Calculated properties

Calculations on YScGa (100) (P4/nmm) (film thickness 8.5 Å) with DFT-PBEsol yield a surface formation energy of 1.3 J/m².